Relaxed structures from a DFT study of Re on Al's site in AlN (P63mc)

They can include metastable forms, forms that only their symmetry keeps from distorting, and reference structures, such as a clean host or a free molecule. Many lattices were held, and may come from another functional. Learned potentials proposed many of the starting structures, and made any amorphous part.

A supercell with the defect (79 Al, 80 N and 1 Re atoms, charge +4), relaxed in r2SCAN:
160
Lattice="-12.4285 0 0 6.2142 -5.3817 9.9579 -1.5536 13.4542 0" pbc="T T T"
Al -6.188 1.813 0.003
Al -3.134 1.814 0.002
Al -12.538 1.875 0.025
Al -9.212 1.874 0.025
Al -10.874 4.499 0.004
Al -7.753 4.503 0.005
Al -4.662 4.49 0.011
Al -1.568 4.501 0.001
Al -12.428 7.143 -0.001
Al -9.311 7.158 0.002
Al -6.213 7.175 0.014
Al -3.119 7.157 0.005
Al -10.862 9.734 0.023
Al -1.566 9.733 0.024
Al -7.756 9.855 0.006
Al -4.673 9.855 0.007
Al -9.205 12.612 0.022
Al -3.225 12.614 0.023
N -10.874 -0.896 1.765
N -7.77 -0.893 1.884
N -4.661 -0.893 1.889
N -1.552 -0.893 1.885
N -9.321 1.792 1.886
N -6.218 1.789 1.895
N -3.103 1.79 1.893
N -0.002 1.792 1.885
N -10.876 4.481 1.898
N -7.768 4.483 1.905
N -4.66 4.482 1.91
N -1.554 4.484 1.895
N -9.323 7.173 1.903
N -6.214 7.176 1.926
N -3.107 7.174 1.905
N -0.001 7.18 1.894
N -10.878 9.867 1.886
N -7.77 9.87 1.906
N -4.659 9.87 1.907
N -1.551 9.867 1.887
Al -7.753 0.908 2.511
Al -4.66 0.902 2.494
Al -1.569 0.909 2.512
Al -10.877 1.03 2.538
Al -9.32 3.615 2.499
Al -6.211 3.586 2.49
Al -3.106 3.587 2.492
Al -0.007 3.616 2.5
Al -10.878 6.277 2.49
Al -7.77 6.275 2.493
Al -4.658 6.27 2.494
Al -1.553 6.275 2.49
Al -9.304 8.952 2.495
Al -6.215 8.971 2.494
Al -3.126 8.951 2.496
Al 0 8.95 2.509
Al -10.764 11.597 2.536
Al -1.665 11.597 2.537
Al -7.745 11.657 2.497
Al -4.684 11.657 2.498
N -9.332 -1.786 4.376
N -6.22 -1.783 4.386
N -3.1 -1.784 4.387
N 0.01 -1.786 4.377
N -7.773 0.897 4.389
N -4.659 0.897 4.387
N -1.549 0.896 4.389
N 1.552 0.887 4.377
N -9.328 3.577 4.389
N -6.215 3.58 4.392
N -3.101 3.582 4.389
N 0.002 3.58 4.386
N -7.776 6.275 4.417
N -4.653 6.276 4.418
N -1.548 6.276 4.388
N 1.549 6.275 4.388
N -9.331 8.978 4.389
N -6.215 8.982 4.416
N -3.097 8.978 4.39
N 0 8.972 4.389
Al -6.214 7.176 4.919
Al -7.764 -0.884 4.993
Al -4.66 -0.887 4.98
Al -1.557 -0.883 4.995
Al 1.552 -0.892 5.003
Al -9.316 1.793 4.995
Al -6.209 1.787 4.98
Al -3.108 1.792 4.983
Al -0.01 1.799 4.997
Al -7.771 4.46 4.959
Al -4.654 4.46 4.956
Al -1.551 4.48 4.978
Al 1.548 4.481 4.98
Al -9.344 7.182 4.958
Al -3.084 7.18 4.957
Al 0 7.171 4.978
Al -7.785 9.884 4.96
Al -4.644 9.884 4.961
Al -1.544 9.864 4.991
Al 1.544 9.864 4.99
N -6.226 -3.58 6.879
N -3.097 -3.58 6.881
N 0.003 -3.579 6.879
N 3.102 -3.58 6.878
N -7.774 -0.898 6.879
N -4.66 -0.899 6.877
N -1.548 -0.897 6.881
N 1.552 -0.895 6.88
N -6.216 1.786 6.879
N -3.104 1.788 6.88
N 0.003 1.791 6.882
N 3.101 1.788 6.882
N -7.771 4.47 6.882
N -4.66 4.47 6.881
N -1.551 4.482 6.879
N 1.552 4.483 6.879
N -9.333 7.184 6.88
N -6.215 7.176 6.891
N -3.096 7.184 6.88
N 0 7.18 6.878
Al -7.794 6.263 7.276
Al -4.635 6.263 7.274
Al -6.215 9 7.28
Al -6.214 3.565 7.449
Al -6.217 -1.772 7.458
Al -3.103 -1.772 7.46
Al 0.003 -1.786 7.478
Al 3.102 -1.786 7.476
Al -7.773 0.896 7.468
Al -4.657 0.896 7.464
Al -1.549 0.899 7.473
Al 1.549 0.896 7.481
Al -3.09 3.573 7.456
Al 0 3.582 7.471
Al 3.088 3.574 7.46
Al -1.539 6.268 7.452
Al 1.538 6.269 7.453
Al -3.091 8.981 7.452
Al 0 8.971 7.464
Al 3.089 8.982 7.451
N -4.661 -4.519 9.367
N -1.55 -4.482 9.359
N 1.554 -4.491 9.364
N 4.657 -4.481 9.358
N -6.211 -1.783 9.359
N -3.109 -1.784 9.362
N 0 -1.791 9.374
N 3.105 -1.789 9.371
N -4.656 0.9 9.367
N -1.548 0.901 9.373
N 1.548 0.897 9.378
N 4.656 0.903 9.367
N -6.214 3.585 9.359
N -3.099 3.588 9.364
N 0 3.586 9.375
N 3.098 3.587 9.365
N -7.738 6.298 9.367
N -4.691 6.298 9.366
N -1.553 6.268 9.359
N 1.553 6.268 9.359
Re -6.214 7.177 9.889
Al 0 7.177 9.953
